Simulation summary

[DFT-r2SCAN] AuFe2Rh (space group P4/mmm): first-neighbor distance r(Fe–Au) = 2.69 Å, first-neighbor distance r(Fe–Rh) = 2.69 Å
[DFT-r2SCAN] Br2CEuN2Sr (space group Cm): first-neighbor distance r(C–N) = 1.23 Å, first-neighbor distance r(Eu–N) = 2.61 Å, first-neighbor distance r(Sr–N) = 2.63 Å, first-neighbor distance r(Eu–Br) = 3.10 Å, first-neighbor distance r(Sr–Br) = 3.12 Å
[DFT-r2SCAN] Mg5Pt6Rh (space group Immm): first-neighbor distance r(Mg–Pt) = 2.68 Å, first-neighbor distance r(Mg–Rh) = 2.76 Å
[DFT-r2SCAN] CuF6Zn2 (space group P42/mnm): first-neighbor distance r(Cu–F) = 1.92 Å, first-neighbor distance r(Zn–F) = 1.96 Å
[DFT-r2SCAN] Al2NbZr (space group P4/mmm): first-neighbor distance r(Al–Al) = 2.93 Å, first-neighbor distance r(Zr–Nb) = 2.93 Å
[r2SCAN+rVV10] CsSb (space group P212121): first-neighbor distance r(Sb–Sb) = 2.86 Å, first-neighbor distance r(Cs–Sb) = 3.78 Å
[r2SCAN+rVV10] Cl6InKNa2 (space group R3): first-neighbor distance r(In–Cl) = 2.53 Å, first-neighbor distance r(Na–Cl) = 2.70 Å, first-neighbor distance r(K–Cl) = 2.98 Å
[DFT-r2SCAN] Ge2Sr3 (space group P4/mbm): first-neighbor distance r(Ge–Ge) = 2.56 Å, first-neighbor distance r(Sr–Ge) = 3.32 Å
[r2SCAN+U+rVV10] Br6CuPuTl (space group C2/c): first-neighbor distance r(Cu–Br) = 2.55 Å, first-neighbor distance r(Pu–Br) = 2.78 Å, first-neighbor distance r(Tl–Br) = 3.19 Å
[DFT-r2SCAN] Ca2In5Sn5 (space group P-1): first-neighbor distance r(In–Sn) = 2.98 Å, first-neighbor distance r(Sn–Sn) = 2.99 Å, first-neighbor distance r(In–In) = 3.07 Å, first-neighbor distance r(Ca–In) = 3.37 Å
[r2SCAN+rVV10] C6H6N4O8 (space group P-1): first-neighbor distance r(C–H) = 1.08 Å, first-neighbor distance r(O–N) = 1.22 Å, first-neighbor distance r(N–N) = 1.38 Å, first-neighbor distance r(C–O) = 1.41 Å
[DFT-r2SCAN] F8HgNa2Pb (space group P2/m): first-neighbor distance r(Hg–F) = 2.04 Å, first-neighbor distance r(Pb–F) = 2.06 Å, first-neighbor distance r(Na–F) = 2.27 Å
[r2SCAN+rVV10] C2H10GaN (space group C2/c): first-neighbor distance r(N–H) = 1.02 Å, first-neighbor distance r(H–C) = 1.09 Å, first-neighbor distance r(H–Ga) = 1.56 Å
[r2SCAN+U] FeO5V2 (space group Cmcm): first-neighbor distance r(V–O) = 1.87 Å, first-neighbor distance r(Fe–O) = 1.96 Å
[r2SCAN+rVV10] H2O (space group Cmc21): first-neighbor distance r(H–O) = 0.99 Å
[DFT-r2SCAN] La4Mg3Sn (space group R-3m): first-neighbor distance r(La–Mg) = 3.35 Å, first-neighbor distance r(La–Sn) = 3.39 Å
[r2SCAN+rVV10] Na4Sc3Te8U (space group R-3m): first-neighbor distance r(Sc–Te) = 2.96 Å, first-neighbor distance r(Na–Te) = 3.10 Å, first-neighbor distance r(U–Te) = 3.10 Å
[DFT-r2SCAN] B2Ba2MgS6 (space group C2/m): first-neighbor distance r(B–S) = 1.81 Å, first-neighbor distance r(Mg–S) = 2.57 Å, first-neighbor distance r(Ba–S) = 3.25 Å
[r2SCAN+rVV10] Cs2NaSb2Sn (space group Ibam): first-neighbor distance r(Sn–Sb) = 3.00 Å, first-neighbor distance r(Na–Sb) = 3.19 Å, first-neighbor distance r(Cs–Na) = 3.90 Å
[DFT-r2SCAN] Fe3SiZr2 (space group P63/mmc): first-neighbor distance r(Fe–Fe) = 2.45 Å, first-neighbor distance r(Fe–Si) = 2.51 Å, first-neighbor distance r(Zr–Fe) = 2.92 Å
[r2SCAN+rVV10] C12H9AgN4O3 (space group P-1): first-neighbor distance r(N–H) = 1.03 Å, first-neighbor distance r(C–H) = 1.08 Å, first-neighbor distance r(O–N) = 1.24 Å, first-neighbor distance r(C–N) = 1.33 Å, first-neighbor distance r(C–C) = 1.38 Å, first-neighbor distance r(Ag–N) = 2.15 Å
[DFT-r2SCAN] K2O14Se2U3 (space group P-1): first-neighbor distance r(Se–O) = 1.70 Å, first-neighbor distance r(U–O) = 1.80 Å, first-neighbor distance r(K–O) = 2.76 Å
[DFT-r2SCAN] PdPt2Sr2 (space group C2/c): first-neighbor distance r(Pd–Pt) = 2.69 Å, first-neighbor distance r(Sr–Pt) = 3.05 Å
[r2SCAN+rVV10] C9H14N2O2 (space group P-1): first-neighbor distance r(H–N) = 1.03 Å, first-neighbor distance r(C–H) = 1.09 Å, first-neighbor distance r(C–O) = 1.24 Å, first-neighbor distance r(C–N) = 1.34 Å, first-neighbor distance r(C–C) = 1.51 Å